Simulation summary

Formula & Symmetry & Functional & ΔH$_{f}$ [eV per atom] \\
\hline
tetragonal HgTi$_{2}$ & I4/mmm & OFR2 & -0.11 \\
monoclinic Cd$_{2}$HgSeTeS & C2, monoclinic & r2SCAN+D3(BJ) & -0.53 \\
orthorhombic Ga$_{5}$InNPSb$_{4}$ & Pmm2 & DFT (r2SCAN) & -0.19 \\
tetragonal SnPd$_{5}$P & P4/mmm & SevenNet-0 (machine-learned potential) & -0.55 \\
CoPtNiSi3 & R3m & DFT (PBEsol) & -0.43 \\
PtSi2 & Pnnm & DFT (r2SCAN) & -0.42 \\
hexagonal Hg$_{2}$SSe & P6$_{3}$mc & DFT (r2SCAN) & -0.23 \\
triclinic AlInCu$_{2}$S$_{2}$Se$_{2}$ & P1 & hybrid DFT (HSE06) & -0.75 \\